With r²SCAN+rVV10, we obtain for orthorhombic Rb4OF2 (Pbam, #55) a mh* (∥ c) of 3.0 mₑ. Calculations on monoclinic CsCuCrTeSe2 (P21/m, #11) with r²SCAN+rVV10 yield a main component Vzz of the EFG tensor at Cs of -9.83 ×10²¹ V/m², an EFG asymmetry parameter η at the Cs site of 0.66, an unsigned quadrupole coupling constant (QCC) of Cs of 0.815 MHz, a highest nuclear quadrupole resonance frequency of cesium of 0.167 MHz, a main component Vzz of the EFG tensor at Cu of -3.87 ×10²¹ V/m² and an EFG asymmetry parameter η at the Cu site of 0.36. With DFT-r2SCAN, we obtain for NiIr2Cu (I-4m2) a shortest Ir–Cu distance of 2.61 Å and a shortest Ni–Ir distance of 2.61 Å. Calculations on cubic NbWCr4 (F-43m, #216) with DFT-r2SCAN yield a ⟨q_Bader⟩(Nb) of 0.93 e, a ⟨q_Bader⟩(W) of -0.35 e and a ⟨q_Bader⟩(Cr) of -0.15 e. With r²SCAN shifted to the HSE06 gap, we obtain for tetragonal GdAcV2O8 (I-4m2, #119) a RI at 589 nm (polarization ⊥ c) of 2.00 and a refractive index along the c axis at 589 nm of 2.17. With DFT-r2SCAN, we obtain for monoclinic Y3Co2Ga4 (C2/m, #12) a n(Y 4d) per atom summed over filled states of 2.0, an Y 4d-band center vs. EF (occupied states) of -2.09 eV, a n(Co 3d) per atom summed over filled states of 7.8, a Co 3d-band center vs. EF (occupied states) of -2.08 eV, a n(Ga 4s) per atom summed over filled states of 1.2 and a Ga 4s-band center vs. EF (occupied states) of -6.50 eV. With r²SCAN+rVV10, we obtain for C18H26Cl2N2 (P-1) a n(Cl 3p) per atom summed over filled states of 5.7 and an occupied Cl 3p band center relative to the valence band maximum of -0.32 eV. With r²SCAN+rVV10, we obtain for trigonal ordered W0.5Mo0.5Te0.5SeS0.5 (P3m1, #156) a B/G of 1.45, a longitudinal sound velocity vL of 3.55 km/s, a vt of 2.13 km/s, a mean sound velocity vm of 2.35 km/s, a Debye temp. of 253 K and a minimum lattice thermal conductivity of 0.57 W m-1 K-1.